Calculated properties

At the CCSD(T)//ωB97X-D3(BJ) level, the gas-phase dissociative electron attachment e⁻ + SiCl3(NHtBu) → SiCl3 + NHtBu⁻ (remark: not checked against measurements) shows a thermodynamic threshold energy at 0 K of 3.74 eV.
According to B2GP-PLYP-D3(BJ)//ωB97X-D3(BJ), the gas-phase dissociative electron attachment e⁻ + NbF5(OMe2) → NbF4(OMe2) + F⁻ (remark: not checked against measurements) has a thermodynamic threshold energy at 0 K of 2.07 eV.
According to PBE0-D3(BJ)//ωB97X-D3(BJ), the gas-phase dissociative electron attachment e⁻ + Pt(CO)2(PMe3) → Pt(CO)2⁻ + PMe3 (remark: not checked against measurements) has a thermodynamic threshold energy at 0 K of 0.48 eV.
According to ωB97M-V//ωB97X-D3(BJ), the gas-phase ion-pair formation e⁻ + Zn(NMe2)2 → Zn(NMe2)⁻ + NMe2⁺ (rearranged) + e⁻ (remark: not checked against measurements) has a thermodynamic threshold energy at 0 K of 7.30 eV.
According to ωB97M-V//ωB97X-D3(BJ), the gas-phase ion-pair formation e⁻ + Si(NMe2)(OEt) → Si(OEt)⁻ + NMe2⁺ (rearranged) + e⁻ (remark: not checked against measurements) has a thermodynamic threshold energy at 0 K of 9.41 eV.
According to CCSD(T)//ωB97X-D3(BJ), the gas-phase dissociative ionization e⁻ + Ru(dmae) → Ru⁺ + dmae + 2 e⁻ (dmae: 2-dimethylaminoethoxo) (remark: not checked against measurements; a large triples correction; a ground state's spin is unsure; spin-contaminated; an atom's spin-orbit lowering may be too small) has a thermodynamic threshold energy at 0 K of 10.64 eV.
At the B2GP-PLYP-D3(BJ)//ωB97X-D3(BJ) level, gas-phase electron-impact dissociative ionization of MoO2Cl2(THF) to MoO2Cl(THF)⁺ + Cl, with 2 electrons outgoing (thf: tetrahydrofuran) (remark: not checked against measurements) shows a thermodynamic threshold energy at 0 K of 10.29 eV.
At the B2GP-PLYP-D3(BJ)//ωB97X-D3(BJ) level, the gas-phase dissociative electron attachment e⁻ + CrO2H(NMe2) → Cr(O)H(NMe2)⁻ + O (remark: not checked against measurements; the double hybrid and the other functionals disagree) shows a thermodynamic threshold energy at 0 K of 5.60 eV.
According to B2GP-PLYP-D3(BJ)//ωB97X-D3(BJ), the gas-phase dissociative ionization e⁻ + ZrCp(NMe2)2 → ZrCp(NMe2) + NMe2⁺ (rearranged) + 2 e⁻ (remark: not checked against measurements) has a thermodynamic threshold energy at 0 K of 9.68 eV.
According to B2GP-PLYP-D3(BJ)//ωB97X-D3(BJ), the gas-phase dissociative electron attachment e⁻ + Sn(hmds)(OH) → Sn(OH)⁻ + hmds (hmds: bis(trimethylsilyl)amido) (remark: not checked against measurements) has a thermodynamic threshold energy at 0 K of 2.92 eV.
According to B2GP-PLYP-D3(BJ)//ωB97X-D3(BJ), the gas-phase dissociative electron attachment e⁻ + Y(vinyl)3 → Y(vinyl)2 + C2H3⁻ (remark: not checked against measurements) has a thermodynamic threshold energy at 0 K of 2.91 eV.
At the ωB97M-V//ωB97X-D3(BJ) level, the gas-phase dissociative electron attachment e⁻ + ZrH(iPr)3 → Zr(iPr)3⁻ (rearranged) + H (remark: not checked against measurements) shows a thermodynamic threshold energy at 0 K of 2.95 eV.